Compound, Space group, Functional, Remark, Result
X1 oxyorthosilicate-type La2SiO5(−101)–Sn(100) interface, -, r2SCAN+rVV10 with HSE06 band edges, -, n-SBH 2.86 eV
FeSi-type ruthenium monosilicide, P2_13, r2SCAN, -, misfit strain for the best symmetry-preserving match to Si(111) 0.2 %; area of the smallest cell lattice-matched to silicon (111) to within 2% 38 Å²; in-plane strain for the best simple symmetry-conserving match to the silicon (111) substrate 0.2 %; ε_misfit on Si(111) (best simple lattice match) 0.2 %
Pt3Si(10-1) (C2/m) on top of RbLaO2(10-14) (R-3m), -, r2SCAN+rVV10 with HSE06 band edges, this method failed a lab check: a barrier's change between two metals on one substrate, n-SBH 2.19 eV; p-SBH 2.55 eV
Zr(0001)/single-layer MoS2 contact, -, r2SCAN+rVV10 with HSE06 band edges, "the sheet didn't stay whole; this method failed a lab check: a barrier's change between two contacts, against spectra", n-SBH 0.817 eV; p-SBH 1.26 eV
ScAl3N4(010) (Cm) [wurtzite (11-20)] grown on SiSe2(100) (Ibam), -, r2SCAN+rVV10, -, interface separation energy 0.315 J m⁻²; shortest nearest-neighbour distance across the interface 2.72 Å; interfacial dipole 0.180 eV
"ZrSiS(001) (P4/nmm) grown on FePt(001) (P4/mmm), fit 2", -, r2SCAN+rVV10, -, interface separation energy 2.10 J m⁻²; shortest nearest-neighbour distance across the interface 2.25 Å; work function of the film minus that of the substrate 0.262 eV
PdSb2(100) (Pa-3) grown on BaSnF6(11-20) (R-3), -, r2SCAN+rVV10, -, shortest nearest-neighbour distance across the interface 2.89 Å; interfacial dipole -0.0726 eV
LaYO3(100) (Pnma) grown on CdS(110) (F-43m), -, r2SCAN+rVV10, -, interface separation energy 1.16 J m⁻²; shortest nearest-neighbour distance across the interface 2.17 Å; interfacial dipole -0.738 eV
ZrSi2(001) (Cmcm) on top of GeO2(10-10) (P3_121), -, r2SCAN+rVV10 with HSE06 band edges, this method failed a lab check: a barrier's change between two metals on one substrate, n-SBH 0.433 eV; p-SBH 5.00 eV
Ti2AlC(0001) (P6_3/mmc) on top of Cu2HgSiS4(010) (Pmn2_1), -, r2SCAN+rVV10 with HSE06 band edges, this method failed a lab check: a barrier's change between two metals on one substrate, n-SBH 0.594 eV; p-SBH 1.05 eV
"Cmcm NiB(010) on Fm-3m Cu(111), fit 4", -, r2SCAN+rVV10, -, interface separation energy 2.96 J m⁻²; shortest nearest-neighbour distance across the interface 2.27 Å; work function of the film minus that of the substrate 0.288 eV
I4/mcm Hf2Si(101) on P63/mmc Ru(10-11), -, r2SCAN+rVV10, -, interface separation energy 4.98 J m⁻²; shortest nearest-neighbour distance across the interface 2.40 Å; work function of the film minus that of the substrate -1.49 eV